Compound; System; Theory; Remark; Result
gaseous OF; name: oxygen monofluoride; binary-encounter-Bethe (BEB) theory on Hartree-Fock orbitals with an ωB97M-V threshold; -; maximum total ionisation cross section by electron impact 2.43 Å²
gaseous SnCl3; name: tin trichloride; binary-encounter-Bethe (BEB) theory on Hartree-Fock orbitals with an ωB97M-V threshold; -; maximum total ionisation cross section by electron impact 12.5 Å²
gaseous PbCl; name: lead monochloride; binary-encounter-Bethe (BEB) theory on Hartree-Fock orbitals with an ωB97M-V threshold; "not checked against measurements; too low, as an outer core shell is left out"; "maximum total ionisation cross section by electron impact 7.98 Å²; electron energy E_max at peak ionization cross section 54 eV"
gaseous ZnHPh; name: hydrido(phenyl)zinc; binary-encounter-Bethe (BEB) theory on Hartree-Fock orbitals with an ωB97M-V threshold; not checked against measurements; "maximum total ionisation cross section by electron impact 15.7 Å²; electron energy E_max at peak ionization cross section 74 eV"
gaseous RuO2I; name: iododioxoruthenium; binary-encounter-Bethe (BEB) theory on Hartree-Fock orbitals with an ωB97M-V threshold; "not checked against measurements; Hartree-Fock's electronic state may differ from DFT's"; "maximum total ionisation cross section by electron impact 11.1 Å²; electron energy E_max at peak ionization cross section 76 eV"
gaseous TaF5(NHMe2); name: (dimethylamine)pentafluorotantalum; binary-encounter-Bethe (BEB) theory on Hartree-Fock orbitals with an ωB97M-V threshold; "not checked against measurements; Hartree-Fock's electronic state may differ from DFT's"; "maximum total ionisation cross section by electron impact 14.6 Å²; electron energy E_max at peak ionization cross section 106 eV"
gaseous AsO2Cl; name: chlorodioxoarsenic; binary-encounter-Bethe (BEB) theory on Hartree-Fock orbitals with an ωB97M-V threshold; not checked against measurements; "maximum total ionisation cross section by electron impact 7.92 Å²; electron energy E_max at peak ionization cross section 87 eV"
gaseous Si(NMe2)3(OH); name: tris(dimethylamino)(hydroxy)silane; binary-encounter-Bethe (BEB) theory on Hartree-Fock orbitals with an ωB97M-V threshold; not checked against measurements; "maximum total ionisation cross section by electron impact 27.2 Å²; electron energy E_max at peak ionization cross section 78 eV"
gaseous Te(OH)(OEt); name: ethoxo(hydroxo)tellurium; binary-encounter-Bethe (BEB) theory on Hartree-Fock orbitals with an ωB97M-V threshold; not checked against measurements; "maximum total ionisation cross section by electron impact 12.9 Å²; electron energy E_max at peak ionization cross section 76 eV"
gaseous SeI; name: selenium monoiodide; binary-encounter-Bethe (BEB) theory on Hartree-Fock orbitals with an ωB97M-V threshold; not checked against measurements; "maximum total ionisation cross section by electron impact 9.38 Å²; electron energy E_max at peak ionization cross section 54 eV"
gaseous Rh(O2CH)3; name: tris(formato)rhodium; binary-encounter-Bethe (BEB) theory on Hartree-Fock orbitals with an ωB97M-V threshold; "not checked against measurements; its ionization threshold is unsure; Hartree-Fock's electronic state may differ from DFT's"; "maximum total ionisation cross section by electron impact 16.8 Å²; electron energy E_max at peak ionization cross section 100 eV"
gaseous SnCl2I; name: dichloroiodotin; binary-encounter-Bethe (BEB) theory on Hartree-Fock orbitals with an ωB97M-V threshold; not checked against measurements; "maximum total ionisation cross section by electron impact 14.6 Å²; electron energy E_max at peak ionization cross section 62 eV"
gaseous In(SiH3)3; name: tris(silyl)indium; binary-encounter-Bethe (BEB) theory on Hartree-Fock orbitals with an ωB97M-V threshold; not checked against measurements; "maximum total ionisation cross section by electron impact 17.8 Å²; electron energy E_max at peak ionization cross section 60 eV"
gaseous CHBrI2; name: bromodiiodomethane; binary-encounter-Bethe (BEB) theory on Hartree-Fock orbitals with an ωB97M-V threshold; not checked against measurements; "maximum total ionisation cross section by electron impact 16.2 Å²; electron energy E_max at peak ionization cross section 58 eV"
gaseous WFCl4; name: tetrachlorofluorotungsten; binary-encounter-Bethe (BEB) theory on Hartree-Fock orbitals with an ωB97M-V threshold; "not checked against measurements; Hartree-Fock's electronic state may differ from DFT's"; "maximum total ionisation cross section by electron impact 16.1 Å²; electron energy E_max at peak ionization cross section 78 eV"
gaseous CoMe2; name: dimethylcobalt; binary-encounter-Bethe (BEB) theory on Hartree-Fock orbitals with an ωB97M-V threshold; "not checked against measurements; its ionization threshold is unsure; Hartree-Fock's electronic state may differ from DFT's"; "maximum total ionisation cross section by electron impact 9.42 Å²; electron energy E_max at peak ionization cross section 75 eV"
gaseous Ti(C5Me5); name: (pentamethylcyclopentadienyl)titanium; binary-encounter-Bethe (BEB) theory on Hartree-Fock orbitals with an ωB97M-V threshold; "not checked against measurements; Hartree-Fock's electronic state may differ from DFT's; a ground state's spin is unsure"; "maximum total ionisation cross section by electron impact 28.2 Å²; electron energy E_max at peak ionization cross section 70 eV"
gaseous AlCl(NMe3); name: chloro(trimethylamine)aluminium; binary-encounter-Bethe (BEB) theory on Hartree-Fock orbitals with an ωB97M-V threshold; not checked against measurements; "maximum total ionisation cross section by electron impact 16.9 Å²; electron energy E_max at peak ionization cross section 68 eV"
gaseous GeMe3(NEtMe); name: (ethylmethylamino)trimethylgermane; binary-encounter-Bethe (BEB) theory on Hartree-Fock orbitals with an ωB97M-V threshold; not checked against measurements; "maximum total ionisation cross section by electron impact 22.6 Å²; electron energy E_max at peak ionization cross section 73 eV"
gaseous WCl2Br; name: bromodichlorotungsten; binary-encounter-Bethe (BEB) theory on Hartree-Fock orbitals with an ωB97M-V threshold; "not checked against measurements; Hartree-Fock's electronic state may differ from DFT's"; "maximum total ionisation cross section by electron impact 14.2 Å²; electron energy E_max at peak ionization cross section 69 eV"
gaseous Ga(OH)3; name: trihydroxogallium; binary-encounter-Bethe (BEB) theory on Hartree-Fock orbitals with an ωB97M-V threshold; not checked against measurements; "maximum total ionisation cross section by electron impact 7.93 Å²; electron energy E_max at peak ionization cross section 98 eV"
gaseous ZrCl4(NMe3); name: tetrachloro(trimethylamine)zirconium; binary-encounter-Bethe (BEB) theory on Hartree-Fock orbitals with an ωB97M-V threshold; "not checked against measurements; Hartree-Fock's electronic state may differ from DFT's"; "maximum total ionisation cross section by electron impact 25.6 Å²; electron energy E_max at peak ionization cross section 74 eV"
gaseous Mo(OAc)3; name: tris(acetato)molybdenum; binary-encounter-Bethe (BEB) theory on Hartree-Fock orbitals with an ωB97M-V threshold; "not checked against measurements; Hartree-Fock's electronic state may differ from DFT's"; "maximum total ionisation cross section by electron impact 24.0 Å²; electron energy E_max at peak ionization cross section 92 eV"
gaseous AlCl3(CO); name: carbonyltrichloroaluminium; binary-encounter-Bethe (BEB) theory on Hartree-Fock orbitals with an ωB97M-V threshold; not checked against measurements; "maximum total ionisation cross section by electron impact 13.7 Å²; electron energy E_max at peak ionization cross section 74 eV"